Simulation summary

Li1 Mn2 O4 Sc1 in Cmmm by r2SCAN+U -> D_calc 4.41 g/cm³, energy relative to competing phases 33 meV/atom
Bi1 Cr1 Se3 in Pnma by r2SCAN+rVV10 -> exchange splitting of the conduction band minimum 0.27 eV
CrRu in Cmcm by r²SCAN -> atomic volume 13.6 Å^3/atom
K2 Li3 Mn4 O10 in P1 by r2SCAN+U -> E_f -1.99 eV/atom